First-principles data

DFT (PBEsol) gives nickel replacing tantalum at the pure screw (1/2)⟨111⟩ dislocation in elemental tantalum [Im-3m] (Burgers vector 1/2⟨111⟩, line along ⟨111⟩, one defect per 8.5 Å of line) a distance from Ni to its nearest atom (at the core) of 2.61 Å, a Löwdin charge of Ni (at the core) of 0.49 e, a distance of its best site from the core's centre of 3.1 Å and an excess Voronoi volume of its best site in the clean core of 0.6 %.